First-principles data

When the etch step (*O)3SiF + HF(g) + iPrOH(g) → (*O)2SiF2 + *OH + CH3(CH(CH3)(OH))(g) (HF breaking the Si-O back bond, with iPrOH as the proton's relay) on hydroxylated (101) face of α-cristobalite (SiO2) bearing 4.9 Q³ silanols per nm² (cell area 1.63 nm²) is calculated with HSE06-D3(BJ)//r2SCAN+rVV10 (remark: not checked against measurements), the simultaneous adsorption energy of both reactant molecules (below zero when bound) is -1.37 eV, the ΔE (separated reactants → separated products) is 0.19 eV, the overall reaction energy at the best site identified (reactants and products both separated) is -0.31 eV and the reaction energy before product desorption (relative to isolated reactants) is -0.54 eV.